Tricarbonyl(cycloheptatriene)molybdenum adsorbed on non-crystalline HfO$_2$ with 6.7 surface OH groups per square nanometer (in-plane cell area 1.19 nm²) was studied in HSE06-D3(BJ)//r²SCAN+rVV10 (remark: not checked against measurements; one patch of a glass that a learned potential made), where its molecular ΔE$_{ads}$ (negative for binding) equals -1.40 eV.
Tricarbonyl(1,3-cyclohexadiene)ruthenium adsorbed on a full inhibitor layer of 3-hexyne (bound by hexyne → C6H9* + ½ H2; 2.8 per nm²) on bare TiN(100) (1.78 nm² cell) was studied in r²SCAN+rVV10 (remark: not checked against measurements), where its molecular ΔE$_{ads}$ (negative for binding) equals -0.58 eV.